Simulation summary

Task: estimate the HSE06 with r2SCAN's spin-orbit shift result for ZrS2 on WSeS.
Answer: computed band gap of WSeS 1.90 eV and computed band gap of ZrS2 1.98 eV

Task: estimate the r2SCAN+rVV10 result for a HfN(100)/CoSi2(111) stack.
Answer: work of interfacial separation 2.71 J/m², shortest nearest-neighbour distance across the interface 2.11 Å and contact potential across the interface -3.03 eV

Q: What does r2SCAN+rVV10 give for a CuMnAs(001)/NaBr(100) stack (remark: this method failed a lab check: work of separation)?
A: The work of interfacial separation is 0.461 J/m².

Task: estimate the r2SCAN+rVV10 with HSE06 band edges result for R-3m Ti5Al2C3(0001) on P63mc AlN(0001)A (remark: this method failed a lab check: a barrier's change between two metals on one substrate).
Answer: electron Schottky barrier 2.91 eV and hole Schottky barrier 2.74 eV

Task: estimate the r2SCAN+rVV10 result for a Mg2Si(110)/SrAl4O7(001) stack.
Answer: work of interfacial separation 1.56 J/m², shortest nearest-neighbour distance across the interface 2.00 Å and interfacial dipole 0.987 eV

Q: What does r2SCAN+rVV10 with HSE06 band edges give for CaF2(111)/RbPrSe2(0001) (remark: 4f levels left out)?
A: The VBO (CaF2 relative to RbPrSe2) is -7.31 eV and the CBO (CaF2 relative to RbPrSe2) is -0.328 eV.

Q: What does a dielectric-dependent hybrid + SOC give for the interface of NaSbO3 with PbTiO3 on a (001) NdGaO3 substrate (remark: this method failed a lab check: barrier for electrons)?
A: The CBO (PbTiO3 relative to NaSbO3) is 0.911 eV.

Q: What does r2SCAN+rVV10 give for Fm-3m BaO(100) on I4/mmm SrO2(001)?
A: The work of interfacial separation is 0.454 J/m², the shortest nearest-neighbour distance across the interface is 2.54 Å and the interfacial dipole is -0.647 eV.

Task: estimate the r2SCAN+rVV10 result for a cubic CdS(110)/NaBr(110) stack, coincidence cell 2.
Answer: work of interfacial separation 0.683 J/m², shortest nearest-neighbour distance across the interface 2.77 Å and interfacial dipole 0.829 eV

Task: estimate the r2SCAN+rVV10 with HSE06 band edges result for Pm-3m SrMg(100) on Fm-3m NaBr(100) (remark: this method failed a lab check: a barrier's change between two metals on one substrate).
Answer: electron Schottky barrier 0.431 eV and hole Schottky barrier 4.91 eV

Q: What does r2SCAN with HSE06 band edges give for Co on Ga2AsSb(110) (remark: this method failed a lab check: a barrier's change between two contacts on one III–V crystal; this method failed a lab check: a barrier's change between two nitrides or other such compounds on Si or Ge)?
A: The electron Schottky barrier is 0.129 eV and the hole Schottky barrier is 0.283 eV.

Task: estimate the r2SCAN+rVV10 result for a Co2Si(100)/hexagonal CdS(11-20) stack (remark: this method failed a lab check: work of separation).
Answer: work of interfacial separation 2.17 J/m²

In the lab, Pt on GaAs shows a Schottky barrier for electrons of 0.86 eV (300 K, n-type, vacuum-cleaved surface, photoelectric) and a Schottky barrier for holes of 0.48 eV (300 K, p-type).
Task: estimate the r2SCAN with HSE06 band edges result for the Pt/GaAs(001) interface (remark: this method failed a lab check: a barrier's change between two contacts on one III–V crystal; this method failed a lab check: a barrier's change between two nitrides or other such compounds on Si or Ge).
Answer: electron Schottky barrier 0.856 eV and hole Schottky barrier 0.370 eV

Q: What does r2SCAN with HSE06 band edges give for the HfSi/GaP(001) interface (remark: this method failed a lab check: a barrier's change between two contacts on one III–V crystal; this method failed a lab check: a barrier's change between two nitrides or other such compounds on Si or Ge)?
A: The electron Schottky barrier is 1.15 eV and the hole Schottky barrier is 1.09 eV.

Q: What does HSE06 with r2SCAN's spin-orbit shift give for MoSe2 on Mo0.25W0.75Te2?
A: The computed band gap of Mo0.25W0.75Te2 is 1.22 eV and the computed band gap of MoSe2 is 1.79 eV.

Q: What does r2SCAN+rVV10 with HSE06 band edges give for the 2D heterostructure WSeTe/MoSe2?
A: The CBO (WSeTe relative to MoSe2) is 0.571 eV.

Q: What does r2SCAN give for Hf4C3N [R-3m]?
A: The net magnetic moment μ is 0.00 μ_B/atom.

Task: estimate the r2SCAN+rVV10 with HSE06 band edges result for P-3m1 MgO2H2(0001) on R-3m Ba3P2O8(0001).
Answer: VBO (MgO2H2 relative to Ba3P2O8) -0.920 eV and CBO (MgO2H2 relative to Ba3P2O8) -1.44 eV

Task: estimate the r2SCAN+rVV10 result for monolayer WS2 on Al(100).
Answer: unrelaxed work of adhesion 0.379 J/m², interface distance d 3.21 Å, contact work function 4.38 eV and change in E_vac after adding the 2D layer 0.112 eV

Q: What does r2SCAN+rVV10 give for P63/mcm Ti5Si3(10-10) on F-43m AlSb(110) (remark: this method failed a lab check: work of separation)?
A: The work of interfacial separation is 2.20 J/m².

Q: What does r2SCAN+rVV10 give for Pm-3n W(100) on Fm-3m PbTe(100)?
A: The shortest nearest-neighbour distance across the interface is 2.75 Å and the interfacial dipole is 0.800 eV.

Task: estimate the r2SCAN+rVV10 with HSE06 band edges result for a Cu(100) contact on SnF4(001), coincidence cell 2 (remark: this method failed a lab check: a barrier's change between two metals on one substrate).
Answer: electron Schottky barrier 0.00867 eV and hole Schottky barrier 5.53 eV

Q: What does r2SCAN+rVV10 give for an OsAl2(001)/Bi12SiO20(100) stack?
A: The work of interfacial separation is 2.24 J/m² and the shortest nearest-neighbour distance across the interface is 1.75 Å.

Task: estimate the r2SCAN+rVV10 with HSE06 band edges result for a ScSb(100) contact on CaSe(100), coincidence cell 2 (remark: this method failed a lab check: a barrier's change between two metals on one substrate).
Answer: electron Schottky barrier 1.43 eV and hole Schottky barrier 1.41 eV